- isolated neutral Rb–Re atom pair, state: lowest found, energy reference: free atoms: scalar-relativistic r2SCAN (remark: not checked against measurements; lacks spin-orbit coupling, which matters here) interaction potential at an internuclear distance of 1.8 Å 7.813 eV, interaction potential at an internuclear distance of 2 Å 3.813 eV, interaction potential at an internuclear distance of 2.2 Å 1.831 eV, interaction potential at an internuclear distance of 2.4 Å 0.737 eV, interaction potential at an internuclear distance of 2.6 Å 0.101 eV, interaction potential at an internuclear distance of 2.8 Å -0.255 eV
- isolated neutral O–Rb atom pair, state: lowest found, energy reference: free atoms: scalar-relativistic ωB97M-V (remark: not checked against measurements) interaction potential at an internuclear distance of 1.6 Å 0.563 eV, interaction potential at an internuclear distance of 1.8 Å -1.643 eV, interaction potential at an internuclear distance of 2 Å -2.678 eV
- an isolated pair of neutral Ge atoms, lowest electronic state found, relative to the separate atoms: scalar-relativistic ωB97M-V (remark: not checked against measurements) interaction potential at an internuclear distance of 0.25 Å 10404.3 eV, interaction potential at an internuclear distance of 0.3 Å 6850.8 eV, interaction potential at an internuclear distance of 0.35 Å 4514.8 eV, interaction potential at an internuclear distance of 0.4 Å 3101.6 eV, interaction potential at an internuclear distance of 0.45 Å 2223.8 eV, interaction potential at an internuclear distance of 0.5 Å 1623.1 eV
- isolated neutral P–Ar atom pair, state: lowest found, energy reference: free atoms: scalar-relativistic LDA (remark: not checked against measurements) interaction potential at an internuclear distance of 1 Å 80.14 eV, interaction potential at an internuclear distance of 1.1 Å 51.79 eV, interaction potential at an internuclear distance of 1.2 Å 33.27 eV, interaction potential at an internuclear distance of 1.3 Å 21.42 eV, interaction potential at an internuclear distance of 1.4 Å 13.89 eV, interaction potential at an internuclear distance of 1.5 Å 9.119 eV
- isolated neutral Mn–Sr atom pair, state: lowest found, energy reference: free atoms: scalar-relativistic PBE0 (remark: not checked against measurements) interaction potential at an internuclear distance of 0.25 Å 9799.5 eV, interaction potential at an internuclear distance of 0.3 Å 6497.0 eV, interaction potential at an internuclear distance of 0.35 Å 4345.3 eV, interaction potential at an internuclear distance of 0.4 Å 2986.1 eV, interaction potential at an internuclear distance of 0.45 Å 2136.4 eV, interaction potential at an internuclear distance of 0.5 Å 1571.3 eV
- isolated neutral Ga–Kr atom pair, state: lowest found, energy reference: free atoms: scalar-relativistic r2SCAN (remark: not checked against measurements) interaction potential at an internuclear distance of 0.25 Å 11295.0 eV, interaction potential at an internuclear distance of 0.3 Å 7327.4 eV, interaction potential at an internuclear distance of 0.35 Å 4877.2 eV, interaction potential at an internuclear distance of 0.4 Å 3407.3 eV, interaction potential at an internuclear distance of 0.45 Å 2440.0 eV, interaction potential at an internuclear distance of 0.5 Å 1778.7 eV
- isolated neutral Li–Tl atom pair, state: lowest found, energy reference: free atoms: scalar-relativistic ωB97M-V (remark: not checked against measurements) interaction potential at an internuclear distance of 0.125 Å 9962.1 eV, interaction potential at an internuclear distance of 0.15 Å 7067.8 eV, interaction potential at an internuclear distance of 0.2 Å 3925.7 eV, interaction potential at an internuclear distance of 0.25 Å 2427.1 eV, interaction potential at an internuclear distance of 0.3 Å 1608.6 eV, interaction potential at an internuclear distance of 0.35 Å 1106.6 eV
- isolated neutral Kr–Hg atom pair, state: lowest found, energy reference: free atoms: scalar-relativistic Hartree-Fock (remark: not checked against measurements) interaction potential at an internuclear distance of 2.4 Å 2.323 eV, interaction potential at an internuclear distance of 2.6 Å 1.385 eV, interaction potential at an internuclear distance of 2.8 Å 0.833 eV, interaction potential at an internuclear distance of 3 Å 0.502 eV, interaction potential at an internuclear distance of 3.25 Å 0.266 eV, interaction potential at an internuclear distance of 3.5 Å 0.140 eV
- isolated neutral Cl–Tl atom pair, state: lowest found, energy reference: free atoms: scalar-relativistic r2SCAN (remark: not checked against measurements) interaction potential at an internuclear distance of 0.3 Å 8035.7 eV, interaction potential at an internuclear distance of 0.35 Å 5423.9 eV, interaction potential at an internuclear distance of 0.4 Å 3772.3 eV, interaction potential at an internuclear distance of 0.45 Å 2683.0 eV, interaction potential at an internuclear distance of 0.5 Å 1955.4 eV, interaction potential at an internuclear distance of 0.6 Å 1110.2 eV
- isolated neutral He–Cs atom pair, state: lowest found, energy reference: free atoms: scalar-relativistic MP2 (remark: not checked against measurements) interaction potential at an internuclear distance of 1.5 Å 7.053 eV, interaction potential at an internuclear distance of 1.6 Å 5.154 eV, interaction potential at an internuclear distance of 1.8 Å 2.714 eV, interaction potential at an internuclear distance of 2 Å 1.419 eV, interaction potential at an internuclear distance of 2.2 Å 0.754 eV, interaction potential at an internuclear distance of 2.4 Å 0.420 eV
- isolated neutral He–S atom pair, state: lowest found, energy reference: free atoms: scalar-relativistic CCSD(T) (remark: not checked against measurements) interaction potential at an internuclear distance of 2 Å 0.582 eV, interaction potential at an internuclear distance of 2.2 Å 0.286 eV, interaction potential at an internuclear distance of 2.4 Å 0.134 eV, interaction potential at an internuclear distance of 2.6 Å 0.058 eV, interaction potential at an internuclear distance of 2.8 Å 0.022 eV
- an isolated pair of neutral He and Xe atoms, lowest electronic state found, relative to the separate atoms: scalar-relativistic ωB97M-V (remark: the same calculation in r2SCAN missed its lab check on noble gases' repulsion below 80 eV) interaction potential at an internuclear distance of 0.35 Å 659.8 eV, interaction potential at an internuclear distance of 0.4 Å 479.7 eV, interaction potential at an internuclear distance of 0.45 Å 360.9 eV, interaction potential at an internuclear distance of 0.5 Å 278.3 eV, interaction potential at an internuclear distance of 0.6 Å 171.1 eV, interaction potential at an internuclear distance of 0.7 Å 107.9 eV
- isolated neutral Rh–Xe atom pair, state: lowest found, energy reference: free atoms: scalar-relativistic LDA (remark: not checked against measurements) interaction potential at an internuclear distance of 1.4 Å 44.91 eV, interaction potential at an internuclear distance of 1.5 Å 28.38 eV, interaction potential at an internuclear distance of 1.6 Å 17.67 eV, interaction potential at an internuclear distance of 1.8 Å 6.189 eV, interaction potential at an internuclear distance of 2 Å 1.238 eV, interaction potential at an internuclear distance of 2.2 Å -0.678 eV
- isolated neutral F–Te atom pair, state: lowest found, energy reference: free atoms: scalar-relativistic MP2 (remark: not checked against measurements) interaction potential at an internuclear distance of 0.5 Å 926.1 eV, interaction potential at an internuclear distance of 0.6 Å 523.1 eV, interaction potential at an internuclear distance of 0.7 Å 315.1 eV, interaction potential at an internuclear distance of 0.8 Å 198.3 eV, interaction potential at an internuclear distance of 0.9 Å 124.5 eV, interaction potential at an internuclear distance of 1 Å 74.71 eV
- an isolated pair of neutral P and Sc atoms, lowest electronic state found, relative to the separate atoms: scalar-relativistic Hartree-Fock (remark: not checked against measurements) interaction potential at an internuclear distance of 0.15 Å 10967.0 eV, interaction potential at an internuclear distance of 0.2 Å 6286.6 eV, interaction potential at an internuclear distance of 0.25 Å 3997.2 eV, interaction potential at an internuclear distance of 0.3 Å 2753.3 eV, interaction potential at an internuclear distance of 0.35 Å 1893.0 eV, interaction potential at an internuclear distance of 0.4 Å 1333.0 eV
- an isolated pair of neutral Cu and Pd atoms, lowest electronic state found, relative to the separate atoms: scalar-relativistic r2SCAN (remark: not checked against measurements) interaction potential at an internuclear distance of 0.3 Å 8415.4 eV, interaction potential at an internuclear distance of 0.35 Å 5652.2 eV, interaction potential at an internuclear distance of 0.4 Å 3917.1 eV, interaction potential at an internuclear distance of 0.45 Å 2815.3 eV, interaction potential at an internuclear distance of 0.5 Å 2051.5 eV, interaction potential at an internuclear distance of 0.6 Å 1066.7 eV
- isolated neutral Sc–Tc atom pair, state: lowest found, energy reference: free atoms: scalar-relativistic CCSD(T) (remark: not checked against measurements) interaction potential at an internuclear distance of 0.9 Å 176.2 eV, interaction potential at an internuclear distance of 1 Å 105.0 eV, interaction potential at an internuclear distance of 1.1 Å 63.03 eV, interaction potential at an internuclear distance of 1.2 Å 37.28 eV, interaction potential at an internuclear distance of 1.3 Å 21.08 eV, interaction potential at an internuclear distance of 1.4 Å 10.99 eV
- isolated neutral Ne–Br atom pair, state: lowest found, energy reference: free atoms: scalar-relativistic LDA (remark: not checked against measurements) interaction potential at an internuclear distance of 1 Å 54.58 eV, interaction potential at an internuclear distance of 1.1 Å 34.95 eV, interaction potential at an internuclear distance of 1.2 Å 23.17 eV, interaction potential at an internuclear distance of 1.3 Å 15.79 eV, interaction potential at an internuclear distance of 1.4 Å 10.89 eV, interaction potential at an internuclear distance of 1.5 Å 7.492 eV
- isolated neutral F–Rb atom pair, state: lowest found, energy reference: free atoms: scalar-relativistic r2SCAN (remark: not checked against measurements) interaction potential at an internuclear distance of 1.6 Å -0.230 eV, interaction potential at an internuclear distance of 1.8 Å -3.367 eV
- isolated neutral S–Ge atom pair, state: lowest found, energy reference: free atoms: scalar-relativistic LDA (remark: not checked against measurements) interaction potential at an internuclear distance of 0.2 Å 9628.8 eV, interaction potential at an internuclear distance of 0.25 Å 5976.6 eV, interaction potential at an internuclear distance of 0.3 Å 3856.3 eV, interaction potential at an internuclear distance of 0.35 Å 2603.1 eV, interaction potential at an internuclear distance of 0.4 Å 1835.0 eV, interaction potential at an internuclear distance of 0.45 Å 1342.9 eV
- isolated neutral N–Zn atom pair, state: lowest found, energy reference: free atoms: scalar-relativistic ωB97M-V (remark: not checked against measurements) interaction potential at an internuclear distance of 1.5 Å 1.954 eV, interaction potential at an internuclear distance of 1.6 Å 1.086 eV, interaction potential at an internuclear distance of 1.8 Å 0.012 eV, interaction potential at an internuclear distance of 2 Å -0.213 eV
- an isolated pair of neutral Ti and Ba atoms, lowest electronic state found, relative to the separate atoms: scalar-relativistic r2SCAN (remark: not checked against measurements) interaction potential at an internuclear distance of 0.7 Å 634.4 eV, interaction potential at an internuclear distance of 0.8 Å 400.6 eV, interaction potential at an internuclear distance of 0.9 Å 263.9 eV
- isolated neutral Al–Sn atom pair, state: lowest found, energy reference: free atoms: scalar-relativistic ωB97M-V (remark: not checked against measurements) interaction potential at an internuclear distance of 2 Å 0.720 eV, interaction potential at an internuclear distance of 2.2 Å -0.992 eV, interaction potential at an internuclear distance of 2.4 Å -1.789 eV
- an isolated pair of neutral Ge and Bi atoms, lowest electronic state found, relative to the separate atoms: scalar-relativistic PBE0 (remark: not checked against measurements) interaction potential at an internuclear distance of 0.8 Å 593.7 eV, interaction potential at an internuclear distance of 0.9 Å 363.9 eV, interaction potential at an internuclear distance of 1 Å 225.2 eV
- an isolated pair of neutral K and Zr atoms, lowest electronic state found, relative to the separate atoms: scalar-relativistic r2SCAN (remark: not checked against measurements) interaction potential at an internuclear distance of 0.25 Å 8207.0 eV, interaction potential at an internuclear distance of 0.3 Å 5403.5 eV, interaction potential at an internuclear distance of 0.35 Å 3771.2 eV, interaction potential at an internuclear distance of 0.4 Å 2635.3 eV, interaction potential at an internuclear distance of 0.45 Å 1872.9 eV, interaction potential at an internuclear distance of 0.5 Å 1374.8 eV
- isolated neutral Tc–Hg atom pair, state: lowest found, energy reference: free atoms: scalar-relativistic r2SCAN (remark: not checked against measurements) interaction potential at an internuclear distance of 0.9 Å 441.7 eV, interaction potential at an internuclear distance of 1 Å 273.9 eV
- isolated neutral Rb–Cd atom pair, state: lowest found, energy reference: free atoms: scalar-relativistic ωB97M-V (remark: not checked against measurements) interaction potential at an internuclear distance of 0.3 Å 10575.7 eV, interaction potential at an internuclear distance of 0.35 Å 7202.0 eV, interaction potential at an internuclear distance of 0.4 Å 5094.2 eV, interaction potential at an internuclear distance of 0.45 Å 3585.6 eV, interaction potential at an internuclear distance of 0.5 Å 2597.5 eV, interaction potential at an internuclear distance of 0.6 Å 1479.4 eV
- isolated neutral La–Pt atom pair, state: lowest found, energy reference: free atoms: scalar-relativistic PBE0 (remark: not checked against measurements; lacks spin-orbit coupling, which matters here) interaction potential at an internuclear distance of 1.2 Å 124.1 eV, interaction potential at an internuclear distance of 1.3 Å 75.78 eV, interaction potential at an internuclear distance of 1.4 Å 45.47 eV, interaction potential at an internuclear distance of 1.5 Å 26.23 eV, interaction potential at an internuclear distance of 1.6 Å 13.86 eV, interaction potential at an internuclear distance of 1.8 Å 0.954 eV
- isolated neutral Ar–In atom pair, state: lowest found, energy reference: free atoms: scalar-relativistic ωB97M-V (remark: not checked against measurements) interaction potential at an internuclear distance of 2 Å 3.891 eV, interaction potential at an internuclear distance of 2.2 Å 1.981 eV, interaction potential at an internuclear distance of 2.4 Å 1.005 eV, interaction potential at an internuclear distance of 2.6 Å 0.496 eV, interaction potential at an internuclear distance of 2.8 Å 0.229 eV, interaction potential at an internuclear distance of 3 Å 0.091 eV
- an isolated pair of neutral Mo and W atoms, lowest electronic state found, relative to the separate atoms: scalar-relativistic PBE0 (remark: not checked against measurements; lacks spin-orbit coupling, which matters here) interaction potential at an internuclear distance of 1.8 Å -1.735 eV, interaction potential at an internuclear distance of 2 Å -2.963 eV
- isolated neutral Os–Pt atom pair, state: lowest found, energy reference: free atoms: scalar-relativistic PBE0 (remark: not checked against measurements; lacks spin-orbit coupling, which matters here) interaction potential at an internuclear distance of 1.8 Å 2.408 eV, interaction potential at an internuclear distance of 2 Å -2.027 eV, interaction potential at an internuclear distance of 2.2 Å -3.256 eV
- an isolated pair of neutral Ti and Mo atoms, lowest electronic state found, relative to the separate atoms: scalar-relativistic r2SCAN (remark: not checked against measurements) interaction potential at an internuclear distance of 0.6 Å 895.6 eV, interaction potential at an internuclear distance of 0.7 Å 523.8 eV, interaction potential at an internuclear distance of 0.8 Å 299.4 eV